Simulation summary

| Formula | Symmetry | Case | experimental value | Method | Remark | Result |
|---|---|---|---|---|---|---|
| Gd3NiAl3Ge2 | P-62m | - | - | r2SCAN | - | density of states within about 0.2 eV of the Fermi energy 0.353 states/eV per atom; DOS spin polarization near EF 9.06 %; maximum local spin moment 6.882 Bohr magnetons |
| Sn₃C₆Si₅ | R3m, no. 160 | - | - | PET-MAD-S 1.6 (machine-learned potential) | - | C11 159.1 GPa; C12 91.45 GPa; C13 27.43 GPa; C33 125.4 GPa; C44 -120.2 GPa |
| CsK₃S₂ | P4̄m2, no. 115 | - | - | LDA (VWN) | - | hole effective mass (harmonic mean over directions) 1.976 m_0 |
| Fe₂As₂O₇ | C2/m, no. 12 | - | - | PBE+U | - | E_f -1.69 eV per atom |
| LaCrC2 | Amm2 | - | - | HSE06 | doubtful: it includes the strain energy of another functional's geometry | E_f -0.04 eV per atom |
| Ba₂Li₆In | P3̄m1, no. 164 | - | - | r2SCAN | doubtful: the k-mesh, or the interpolation on it, may be too coarse | density of states within about 0.2 eV of the Fermi energy 0.551 states/eV per atom |
| Rb₂PtF₆ | P3̄m1, no. 164 | - | - | rev-vdW-DF2 | - | cell volume per atom 16.5 Å^3/atom |
| GeSe | Pmma, no. 51 | - | - | mBEEF | - | density of states within about 0.2 eV of the Fermi energy 0.053 states/eV per atom |
| C₃H₅NO₂ | P1̄, no. 2 | - | - | HSE06+D3(BJ) | - | theoretical smallest direct gap 7.271 eV |
| MnZnGa₄O₈ | F4̄3m, no. 216 | +2% biaxial strain in the (111) plane, other dimensions held | - | r2SCAN | - | electron effective mass 0.24 m_0 |
| Mn3Sn | Fm-3m | - | - | PBEsol+SOC | not the ground state; doubtful: it includes the strain energy of another functional's geometry | ΔE (vs. P63/mmc phase) 78.18 meV per atom |
| Ga₄AlN₃As₂ | Cm, no. 8 | - | - | PET-OMAD-S (machine-learned potential) | - | Debye temperature ΘD from the average sound velocity 446.3 K |
| PdCo2Pt5Ni2 | P2/m | +2% uniaxial strain along [100] | - | HSE06 | - | net magnetic moment μ 0.93 μB/atom |
| Cd₂InVAs₄ | I4̄, no. 82 | - | - | PBEsol | - | cell volume per atom 25.8 Å^3/atom |
| Mn₄FePtPd₄ | P4mm, no. 99 | on the lattice of Mn4FePtNi4 | - | AM05 | - | density of states within about 0.2 eV of the Fermi energy 0.718 states/eV per atom; DOS spin polarization near EF -18.84 %; maximum local spin moment 3.668 Bohr magnetons |
| Ni₃AuCu₂Sn₂ | Amm2, no. 38 | +2% uniaxial strain along [001] | - | r2SCAN | - | cell parameter a 4.262 Å; cell length b 5.590 Å; lattice parameter c 9.554 Å; density ρ 10.76 g/cm3; average distance from each atom to its closest neighbor 2.590 Å; d_min(Cu–first shell) 2.501 Å |
| C₉Cl₅N | P1̄, no. 2 | - | - | TASK | - | hole effective mass (harmonic mean over directions) 3.314 m_0 |
| Co2Ir2CuRu2 | Pm | - | - | SevenNet-l3i5 (machine-learned potential) | - | E_f 0.16 eV per atom |
| Ni5Pd | P4/mmm | no spin | - | r²SCAN+rVV10 | - | density of states within about 0.2 eV of the Fermi energy 2.402 states/eV per atom; ΔE relative to the ferromagnetic (FM) start 121.3 meV per Ni atom |
| NbTe | P6₃/mmc, no. 194 | -1% biaxial strain in the (11-20) plane | - | r2SCAN | - | cell parameter a 4.518 Å; lattice parameter c 5.222 Å; density ρ 7.860 g/cm3; average distance from each atom to its closest neighbor 2.764 Å; d_min(Nb–first shell) 2.611 Å; maximum first-shell Nb–neighbour separation r_max 2.934 Å |
| Ni₃Co₄Al | P4/mmm, no. 123 | - | - | LDA | - | density of states within about 0.2 eV of the Fermi energy 1.222 states/eV per atom; DOS spin polarization near EF -63.84 %; maximum local spin moment 1.513 Bohr magnetons |
| YNi2Pb | P63/mmc | - | - | HSE06 | - | density of states within about 0.2 eV of the Fermi energy 0.416 states/eV per atom |
| Mn₂Au₄Ag₃ | C2/m, no. 12 | - | - | HSE06 | - | density of states within about 0.2 eV of the Fermi energy 0.242 states/eV per atom; DOS spin polarization near EF -11.22 %; maximum local spin moment 4.598 Bohr magnetons |
| Fe2Pt | P-3m1 | - | - | MACE-MPA-0 (machine-learned potential) | - | cell volume per atom 13.6 Å^3/atom |
| NbMo₃S₂Se₆ | P3m1, no. 156 | - | - | rev-vdW-DF2 | - | cell volume per atom 20.1 Å^3/atom |
| HfNbRuNi | P4mm, no. 99 | - | - | TASK | - | theoretical Eg 0.00 eV |
| Na₂MgSiS₄ | I4̄2m, no. 121 | - | - | r2SCAN | - | E_f -1.29 eV per atom |
| TlCoF3 | P4/mmm | - | - | optB86b-vdW | - | cell volume per atom 14.0 Å^3/atom |
| NbRu2Pt | P4/mmm | - | - | r2SCAN | - | E_f -0.45 eV per atom |
| In₆S₂Se₂Te₅ | C2/m, no. 12 | - | - | rev-vdW-DF2 | - | E_f -0.36 eV per atom |
| Bi3InS6 | R-3m | R-3m order with 0% unlike pairs | - | r²SCAN+D3(BJ) | - | cell volume per atom 25.1 Å^3/atom |
| Ir₃Si | I4/mcm, no. 140 | - | a = 5.222, c = 7.934 Å (SeTl type), density = 18.52 g/cm³ (SeTl type) | r2SCAN | - | cell parameter a 5.254 Å; lattice parameter c 7.994 Å; density ρ 18.21 g/cm3; average distance from each atom to its closest neighbor 2.472 Å; d_min(Si–first shell) 2.421 Å; maximum first-shell Si–neighbour separation r_max 2.627 Å |